We ran r2SCAN meta-GGA on the (001) surface of Pt2Ni5 (I4/mmm) (12.0 Å film) and found that its density of states within about 0.2 eV of the Fermi level is 1.144 states/eV per atom, its spin polarisation near the Fermi level is -64.62 % and its largest spin moment on one atom is 0.851 μB. When a neutral thallium monovacancy (site 2 of 2) in Mg2Tl (P31m) (supercell of 54 atoms) is calculated with r2SCAN meta-GGA, the mean outward shift of the defect site's first shell of neighbours is -0.014 Å and the largest shift of a host atom is 0.329 Å.